{"compound": "Ca₂Pb₂MgSnTe₆", "space_group": "C2/m", "system": "Hᵢ defect", "method": "r²SCAN+rVV10, against HSE06's band edges", "donor CTL below the CB minimum [eV]": 0.71, "E_A − E_V [eV]": 0.35, "trap depth of the deepest defect level, relative to the nearest band edge [eV]": 0.35, "E_f(H_i⁺, E_F = E_VBM) [eV]": 1.51}
{"compound": "MgTa6O16", "space_group": "Pm", "method": "DFT-r2SCAN", "E_form [eV/atom]": -3.07}
{"compound": "CsRb₂VSe₃S", "space_group": "Pnma", "method": "r²SCAN+rVV10", "formation energy with respect to competing phases [meV atom⁻¹]": 9, "E_coh per atom [eV/atom]": 3.65}
{"compound": "Li2Ba3(O2)4", "space_group": "P-1", "method": "derived from HSE06, and from the study of self-trapping (r²SCAN, with the carrier's self-interaction removed), with any spin-orbit correction", "computed energy gap, corrected for any spin-orbit coupling, minus the depth of the self-trapped hole (STH) state measured from the VBM [eV]": 1.39}